F_O defect in a-In-Ga-Zn-O with a cation ratio of In:Ga:Zn = 2:2:1, for EF at the conduction band minimum and ½F2 and ½O2 reservoirs, at the oxygen site formerly bound to zinc at 1.98 and 1.99 Å and indium at 2.13 and 2.33 Å
functional: DD-PBE0
remark: a learned potential made the glass; not checked against measurements; one site in one model
formation energy in charge state +1: -0.62 eV
formation energy in charge state -1: -0.69 eV

interstitial N2 molecule in a-InGaZnO of composition In:Ga:Zn = 5:1:3, at a site next to a void, relaxing in charge state 0 to molecular N2 with one N not bonded to any metal and the other bonded to Zn at 2.48 Å, Fermi level at the CBM, relative to N2 gas
functional: HISS
remark: a learned potential made the glass; not checked against measurements; without dispersion; one site in one model
formation energy in charge state 0: 0.91 eV